DFT results

compound; space group; system; method; remark; calculated band gap [eV]; measured
fluorite-type CoSi2; Fm-3m; +2% biaxial strain in the (001) plane; HSE; -; 0.0; -
tetragonal Mg3TiPd4; No. 123; -; HSE; -; 0.0; -
trigonal Gd3Te2Se; No. 164; -; HSE06+SOC; not the ground state; 0.0; -
rhombohedral GdKO2; No. 166; -; HSE; -; 2.1; -
tetragonal PtPdSi4; No. 123; under 5 GPa pressure; HISS; -; 0.0; -
LiIn3Mn4Sn4; I4mm; -; HSE12s; -; 0.0; -
monoclinic CaAsN; No. 11; -; HSE; -; 0.0; -
orthorhombic ZrSnO4; No. 65; -; DD-RSH-CAM; -; 5.0; -
Mo2RhAl; Pmmm; -; rSCAN; -; 0.0; -
rhombohedral ZnAl4Sb4S; No. 160; shear strain of +1.12% between the [0001] and [1-100] directions; HISS; -; 1.4; -
tetragonal V8MoWAl2; No. 139; -; HSE; -; 0.0; -
orthorhombic MgZn2SSe2; No. 44; -; LDA; -; 1.8; -
monoclinic SnBrI3; No. 4; under 1 GPa pressure; HSE06+D3(BJ); -; 2.5; -
Ca2Au; Cmce; -; HSE; -; 0.0; -
beta-Al2TiO5; -; under uniaxial strain of +1.2% in the [010] direction; B1WC; -; 4.6; -
monoclinic Ba6S5Te; No. 12; -; M05-2X; -; 4.9; -
tetragonal LiYS2; No. 122; -; HSE; -; 3.9; -
rhombohedral LuScN2; No. 160; -; r²SCAN+D3(BJ); -; 0.2; -
trigonal MgCd3S3Se; No. 156; +2.4% biaxial strain in (0001), no Poisson relaxation; SCAN0; -; 2.8; -
tetragonal Au2ZnGeTe4; No. 82; -; GGA-PBEsol; -; 0.0; -
orthorhombic Y2Ni2Si; No. 71; lattice parameters set to Sc2Ni2Si values; HSE; -; 0.0; -
HgCu4; I4/m; -; optB88-vdW; -; 0.0; -
tetragonal NiCuIn4; No. 123; under 1.5 GPa pressure; HSE; -; 0.0; -
rhombohedral Mo2Cr3Fe; No. 166; under 8 GPa pressure; MS-B86bl; -; 0.0; -
alpha-Cr2O3; -; -; LC-ωPBE; not the ground state; 9.7; band gap = 3.3 eV (crystalline)
chalcopyrite CdSiP2; -; -; DD-PBE0+SOC; -; 1.9; band gap = 2.2 eV (chalcopyrite, 298 K)
monoclinic LuSc2S4; No. 12; -; HSE12s; -; 0.0; -
tetragonal Ni6SiSb; No. 123; -; PBEsol+DMFT; -; 0.0; -
CaMgO2; P4/nmm; -; GGA-PBEsol; -; 2.8; -
tetragonal Na2Te; No. 129; -; GLLB-SC; -; 3.9; -
cubic ScPdAg4; No. 216; -; BLYP; -; 0.0; -
orthorhombic K3InP2; No. 72; -; HLE17; -; 1.7; -